AlN, B substitutional on Al next to a S substitutional on N, charge -1 / r2SCAN (remark: such values missed their lab check) / initial-state N 1s binding-energy shift from the perfect crystal (mean over 2 atoms 1.9 Å from the defect's centre): -0.57 eV / initial-state N 1s binding-energy shift from the perfect crystal (one atom 2.0 Å from the defect's centre): -0.36 eV / initial-state N 1s binding-energy shift from the perfect crystal (mean over 2 atoms 4.1 Å from the defect's centre): -0.76 eV / initial-state N 1s binding-energy shift from the perfect crystal (one atom 4.2 Å from the defect's centre): -1.10 eV / initial-state N 1s binding-energy shift from the perfect crystal (one atom 5.0 Å from the defect's centre): -0.59 eV
monoclinic HfO$_{2}$ in #14, F substitutional on O next to a Si substitutional on Hf, charge 0, spin 1/2, on the O site with 3 Hf at a mean 2.08 Å, about C1 symmetry, nucleus: Hf with 7 O at 2.03 to 2.24 Å, 3.48 Å from the atom with the most spin / r2SCAN on HSE06 geometries (remark: the isotropic part lacks core polarization) / isotropic ¹⁷⁷Hf hyperfine coupling a: 8.89 MHz / axial ¹⁷⁷Hf hyperfine coupling b (A∥ = a + 2b): 0.72 MHz
polar orthorhombic (Pca21) Hf0.5Zr0.5O2 with Mg on 3.12% of the cation sites, compensating vacancies on 1.56% of the O sites and uncompensated vacancies on 1.56% of the O sites, stress-free, one quasi-random Zr16Hf15MgO62 cell / r2SCAN+rVV10 / volume per cation site: 33.39 Å³ / mean polar displacement of the anions from their fluorite sites: 0.270 Å
hydroxylated (101) face of α-cristobalite SiO$_{2}$ with 4.9 OH nm⁻² present as single silanols, band of the antisymmetric deformation of CH3 bonded to N (12 modes per cell) at the reacting site before the step O-Mo(NMe2)3* → O-MoH(NMe2)2* + MeN=CH2 (earlier: Mo(NMe2)4 binds at O-H and loses NMe2 as HNMe2), 1.6 nm² cell / r2SCAN+rVV10 (remark: such values missed their lab check in r2SCAN+rVV10) / harmonic wavenumber of the band's lowest mode: 1450 cm-1 / harmonic wavenumber of the band's highest mode: 1504 cm-1 / harmonic wavenumber (as seen by a field normal to the surface): 1485 cm-1 / harmonic wavenumber (as seen by a field parallel to the surface): 1471 cm-1
2H-MoTe2 in P63/mmc, interstitial Ru / DD-RSH-CAM (remark: a lower state may be missing; this method missed its lab check on levels) / zero phonon line (hole capture at charge -1): 0.81 eV
AlI3 adsorbed on Al/Sc-terminated Al3Sc(111) precovered with 2.5 Me-amd per nm², 2.03 nm² cell, Me-amd: N,N'-dimethylacetamidinate / optB88-vdW//rev-vdW-DF2 (remark: the same calculation in rev-vdW-DF2 missed its lab check on clean surfaces; an adsorbed state may be short-lived; it may split as it lands; the clean surface's cell may differ in width) / change in adsorption energy from the clean surface (positive if weaker): 0.38 eV
reaction Sc(acac)2* → Sc(CH3C(O)CHC(CH2)O)(acac)* + H* on Sc/Si-terminated ScSi(010) (axes c < a < b), acac: acetylacetonate / optB88-vdW//rev-vdW-DF2 (remark: the same calculation in rev-vdW-DF2 missed its lab check) / activation barrier from the adsorbed reactant: 0.82 eV
amorphous In-Zn oxide (In:Zn = 1:1), O atom (bonded to 3 In and 1 Zn; 3.33 Å from the defect) at interstitial H (charge -1; as a hydroxyl; nearest metals In at 2.5 Å, In at 2.7 Å, In at 2.8 Å, In at 2.8 Å and In at 3.1 Å) / r2SCAN (remark: not checked against measurements; a learned potential made the glass; it may ionize in a larger cell; metals trap two of the electrons, and in HSE06 such forms are almost never as stable as charge +1; without the cell's charged background, about 0.2 eV higher per unit of positive charge; with the core hole its sign may differ) / initial-state O 1s binding-energy shift (relative to its element's mean in the defect-free film): 0.20 eV / initial-state O 1s binding-energy shift (relative to the same atom without the defect): 0.05 eV
monoclinic (P21/c) Hf0.5Zr0.5O2 with Ba on 3.12% of the cation sites and compensating vacancies on 1.56% of the O sites, clamped to the polar phase's (001) plane at +3% biaxial strain, in its own lowest orientation, one quasi-random Zr16Hf15BaO63 cell / r2SCAN+rVV10 / mean in-plane stress (positive if tensile): 3.1 GPa
Si(111) with each topmost Si atom capped by a single CH$_{3}$ group, band of the antisymmetric deformation of CH3 bonded to Si (18 modes per cell), 1.2 nm² cell / PBEsol (remark: not checked against measurements) / infrared intensity (per cell, field normal to the surface): 0.0 km/mol
H_i near the HfO$_{2}$/GaN(0001) interface, 1.0 Å into the amorphous HfO2 from interface 1, the Ga face, (0001), of GaN against HfO2, bonded to 1 O at charge +1, bonded to 2 Hf at charge -1 / HSE06 (remark: one site in one model) / net spin moment (charge state -1): 0.00 μB / length of the H atom's shortest bond, to Hf (charge state -1): 1.890 Å / intrinsic atomic orbital (IAO) charge of the H atom (charge state -1): -0.24 e
NbSi2 in P6222 / PBEsol + non-self-consistent spin-orbit coupling on rescaled r2SCAN geometries (remark: not checked against measurements) / bulk ballistic conductance per area at 300 K (along [11-2-3]): 0.377 ×10¹⁵ S/m²
glassy GeO$_{2}$, one HF molecule, at one cell's bottleneck, in a ring of 9 Ge and 9 O atoms, centred 2.43 Å from the nearest atom of the undisturbed glass, closest contact H to O 1.75 Å / r2SCAN on r2SCAN+rVV10 geometries (remark: not checked against measurements; a learned potential made the glass) / barrier to permeation (highest point of the easiest path through the glass, relative to the free gas): -0.04 eV / barrier to diffusion (highest point of the easiest path through the glass, relative to the lowest site): 0.48 eV
amorphous In-Ga-O with In:Ga = 1:2, 108 O atoms, defect-free, quenched sample 7 / HSE06 on r2SCAN geometries (remark: such values missed their lab check; a learned potential made the glass) / mean size of the quadrupole coupling C_Q of ¹⁷O (over all): 4.71 MHz / mean size of the quadrupole coupling C_Q of ¹⁷O (over the 82 bonded to 3 metals): 5.19 MHz / mean size of the quadrupole coupling C_Q of ¹⁷O (over the 24 bonded to 4 metals): 2.95 MHz
P42/nmc-phase Hf$_{0.5}$Zr$_{0.5}$O$_{2}$ whose cation sites are 12.5% Sc and whose O sites are 3.12% vacant, the vacancies compensating the dopant, clamped to the polar phase's (001) plane at -2% biaxial strain, in its own lowest orientation, one quasi-random Hf14Zr14Sc4O62 cell / r2SCAN+rVV10 / mean bond length of O: 2.145 Å
AlMo$_{3}$ in #223, V solute, rich limits set by the pure elements or spontaneous vacancies, ignoring other compounds / PBEsol on r2SCAN geometries (remark: the same calculation in r2SCAN missed its lab check; this route is in doubt) / equilibrium activation energy of diffusion by Mo vacancies, from its most stable site (Mo-rich): 6.64 eV / equilibrium activation energy of diffusion by Mo vacancies, from its most stable site (Al-rich): 6.32 eV